Within v2-sregTM, a (101)-oriented film of BaMg (~12 Å thick, outermost Ba replaced by Sr) is found to have a density of electronic states g(E) within roughly 0.2 eV on either side of the Fermi level of 0.943 states/eV per atom. Within DFT-LDA, iron replacing cobalt (FeCo) (11-fold site) in Co3Ga4 (R-3m, no. 166) (site fraction 1/12) is found to have a density of electronic states g(E) within roughly 0.4 eV on either side of the Fermi level of 0.752 states/eV per atom, a spin polarization near E_F of -3.28 %, a cell spin magnetic moment of 0.534 μ_B and a largest local magnetic moment (spin contribution) of 0.389 μ_B. Within DFT (PBEsol), PtCo3Al4 (Im-3m, no. 229) is found to have a cell volume per atom of 12.2 Å3/atom. P substituting for Te (6-fold site) in As2Te3 (P-1) (1 in 21) was studied in r2SCAN+D3(BJ), where its substitution energy E_sub equals 0.79 eV.